DFT results

- W2Al (I4/mmm), on the lattice of V2Al: HSEsol+SOC lowest optical phonon at the zone centre (negative if imaginary) 177.4 cm⁻¹
- Nb3Ti2Mo4 (P-3m1, No. 164): MACE-MPA-0 (machine-learned potential) lowest optical phonon at the zone centre (negative if imaginary) 116.8 cm⁻¹
- AlBN2 (Pmc2_1, No. 26), under biaxial strain of -2.4% in the (100) plane: PBEsol lowest optical phonon at the zone centre (negative if imaginary) 254.1 cm⁻¹, mean lattice thermal conductivity at 300 K 70.57 W/(m K), mean lattice thermal conductivity at 300 K with a single isotope of each element 71.56 W/(m K)
- InS (indium(II) sulfide) (Pnnm, No. 58), under biaxial strain of +1% in the (100) plane: r2SCAN lowest optical phonon at the zone centre (negative if imaginary) 42.77 cm⁻¹, mean electronic relative permittivity 7.997, long-wavelength refractive index (mean over directions) 2.828
- Cr3N (P6322), -1.5% biaxial strain in the (0001) plane: PBEsol lowest optical phonon at the zone centre (negative if imaginary) 151.0 cm⁻¹
- Ti2ZnGa (P4/mmm, No. 123): r2SCAN lowest optical phonon at the zone centre (negative if imaginary) 153.1 cm⁻¹
- CdZn4Se5 (I-4m2, No. 119), lattice parameters set to MgZn4Se5 values: PBEsol lowest optical phonon at the zone centre (negative if imaginary) 39.58 cm⁻¹
- Ca2Rh3As (R-3m, No. 166): SevenNet-l3i5 (machine-learned potential) lowest optical phonon at the zone centre (negative if imaginary) 12.70 cm⁻¹